{"compound": "NbMoS3Se", "space_group": "P3m1", "method": "r²SCAN+D3(BJ)", "density of electronic states g(E) within roughly 0.2 eV on either side of the Fermi level [states/eV per atom]": 0.480}
{"compound": "AgAl3Ge2Mg3", "space_group": "P-62m, No. 189", "method": "r²SCAN", "density of electronic states g(E) within roughly 0.2 eV on either side of the Fermi level [states/eV per atom]": 0.278}